InGaZnO4 in the amorphous phase, Zn atom (bonded to 3 O; to 5 O without the defect; 2.45 Å from the defect) at an O vacancy (charge +2; the missing O was bonded to 1 In and 3 Zn; nearest metals Zn at 2.2 Å, In at 2.2 Å, Zn at 2.4 Å, Zn at 2.5 Å and Zn at 3.3 Å) by LAK on r2SCAN geometries (remark: such values missed their lab check; a learned potential made the glass) -> nuclear quadrupole coupling constant C_Q of ⁶⁷Zn 52.8 MHz